* tetragonal UPS (space group I4/mmm, tetragonal): PBEsol+SOC (remark: doubtful) density of states within about 0.2 eV of the Fermi level 1.399 states/eV per atom, largest spin moment on one atom 0.841 μB, largest orbital moment on one atom, in size 1.142 μB [experiment: UPS (ZrSiS type, P4/nmm): ordered moment = 1.6 μB (for U)]
* trigonal CoAg4Cu3 (space group P3m1, trigonal), ε_biax = -0.75% in the (10-10) plane: DFT-LDA density of states within about 0.2 eV of the Fermi level 0.554 states/eV per atom, spin polarisation near the Fermi level -46.83 %, largest spin moment on one atom 1.723 μB